Calculated properties

## OH,H-passivated GaN(10-10) (1 OH per outermost Ga, 1 H per outermost N), recoil ejection of NH from the surface, T = 0 K, supercell area 0.99 nm², one trajectory following a 8.318 eV outward normal recoil of the whole NH species, with its N atom 2.22 Å deeper than the topmost atom and 3 N–Ga bonds to the surface
r2SCAN molecular dynamics results
maximum restoring force on NH: 6.85 eV/Å
Δz of NH at F_max: 0.89 Å
θ of ejected NH (from the normal, on clearing the surface): 14 deg
tangential translational energy of the NH fragment as it breaks free of the surface: 0.03 eV
internal kinetic energy E_kin,int of NH on clearing the surface: 0.32 eV
kinetic energy of the substrate when the NH group clears the surface: 0.58 eV